First-principles data

Cr8O21 in P1, no. 1
functional: HSE06, on the structure from r²SCAN, of the electrons alone, at long wavelengths
n: 2.001
refractive index anisotropy (Δn): 0.180

CoCrO4 in Cmcm
functional: HSE06, on the structure from r²SCAN+U, of the electrons alone, at long wavelengths
n: 2.145
refractive index anisotropy (Δn): 0.206

MgNiGe2O6 in R3
functional: HSE06, on the structure from r²SCAN+U, of the electrons alone, at long wavelengths
n: 1.918
refractive index anisotropy (Δn): 0.030

Gd2ZrO5 in P2_1/c, no. 14
functional: HSE06, on the structure from r²SCAN+U, of the electrons alone, at long wavelengths
n: 2.026
refractive index anisotropy (Δn): 0.074

Gd6WO12 in R-3, no. 148
functional: HSE06, of the electrons alone, at long wavelengths
n: 2.030
refractive index anisotropy (Δn): 0.050

Ni3Mo2O8(TeO3) in C2/m
functional: HSE06, on the structure from r²SCAN, of the electrons alone, at long wavelengths
n: 2.110
refractive index anisotropy (Δn): 0.120

Sr2YTaO6 in P21/c
functional: r²SCAN, of the electrons alone, at long wavelengths
n: 2.009
refractive index anisotropy (Δn): 0.010

ZrMoO5 in C2/c, no. 15
functional: HSE06, of the electrons alone, at long wavelengths
n: 1.826
refractive index anisotropy (Δn): 0.149

Y3GaO6 in Cmc21
functional: r²SCAN, of the electrons alone, at long wavelengths
n: 1.960
refractive index anisotropy (Δn): 0.039

Ba2CuTeO6 in I4/mmm, no. 139
functional: HSE06, on the structure from r²SCAN+U, of the electrons alone, at long wavelengths
n: 2.052
refractive index anisotropy (Δn): 0.104

NiWO4 in P2/c
functional: HSE06, on the structure from r²SCAN+U, of the electrons alone, at long wavelengths
n: 2.223
refractive index anisotropy (Δn): 0.129

Li7W5O16 in Cm, no. 8
functional: HSE06, on the structure from r²SCAN+U+rVV10, of the electrons alone, at long wavelengths
n: 2.095
refractive index anisotropy (Δn): 0.337

CuHgMn2O6 in C2/m, no. 12
functional: HSE06, on the structure from r²SCAN+U, of the electrons alone, at long wavelengths
n: 2.260
refractive index anisotropy (Δn): 0.333